Calculated properties

According to r2SCAN+rVV10, Sr3Ag8TiNb3O13 [C2] has a net magnetic moment μ of 0.00 μB/atom.
According to DFT-r2SCAN, BaPbTi2O6 [I4mm] has a D_calc of 6.84 g/cc, an E_compound − E_competing phases of 5 meV atom⁻¹ and an E_coh per atom of 6.10 eV per atom.